Computed values

crystal	space group	functional	remark	calculated band gap [eV]
YMoN3	P21/m	HSE06	-	2.23
As10Te3	R-3m	HSE06	-	0.00
RbTb2Ag3Te5	Cmcm	HSE06	4f levels left out	1.54
C12H9CdCl2N3	P-1	HSE06	-	3.43
RuC4O4 (ruthenium tetracarbonyl)	Ibam	GW (G₀W₀@r2SCAN)	-	3.55
CeMnSi2	Cmcm	r2SCAN	-	0.00
C24H32N6NiO12	P-1	r2SCAN+rVV10	-	2.72
NaTlCa2Cl8	P2/m	HSE06	-	3.26
RbOsF6	R-3m	HSE06	-	3.83
vacancy-ordered double perovskite rubidium hexabromostannate(IV)	-	HSE06	-	2.24
Fr2MnF4	I4/mmm	HSE06	-	4.55
Nb3C2	P-3m1	r2SCAN	-	0.00
In9Sn4S17	Pbam	r2SCAN	-	0.00
Rb3IrF6	C2/m	HSE06	-	4.64
LaSmCr2O8	I-4m2	HSE06	4f levels left out	2.17
C13H13NO2	Cc	HSE06	-	4.63
Li7B18Cl	Amm2	HSE06	-	1.91
ZnCoSnO4	Imma	HSE06	-	2.31
YNbCo2Sb2	Pmn21	HSE06	-	1.36
Rb4NaH5	R-3m	r2SCAN	-	3.32
KMnBr3	Pnma	HSE06	-	4.30
CsCoZrSe3	P21/m	r2SCAN+rVV10	-	0.55
Ba2MgSnSe5	Cmc21	HSE06	-	0.74
CsLiPbBr4	P21/m	r2SCAN+rVV10	-	3.85
Mg2Sn2As3P	C2	GW (G₀W₀@r2SCAN)	-	1.67
Li2PbRuF8	C2/m	r2SCAN	-	0.98
PtBi2Te	Pnma	r2SCAN+rVV10	-	0.00
Li2HgP4O12	P21/c	HSE06	-	5.26
Fe2Pt4Cu3	C2/m	r2SCAN	-	0.00
C9H15N9OZn	Cc	HSE06	-	5.97
CoGe4	P3121	r2SCAN	-	0.00
Rb4GeBr6	R-3c	HSE06	-	4.40